Computed values

## aqueous conversion of [Pt(C2H7NO)(H2O)2]²⁺ (square planar, singlet, ligand bound by 1 alcohol OH and 1 amine N, protonated at coordinated alcohol O) to [Pt(C2H7NO)(H2O)3]²⁺ (square planar, singlet, ligand bound by 1 amine N, protonated at alcohol O), balanced by liquid water; ligand, in any protonation state: ethanolamine
ωB97M-V/SMD//B3LYP-D4 with no outer waters results
remark: not checked against measurements
standard Gibbs energy change at 25 °C: 9.4 kJ/mol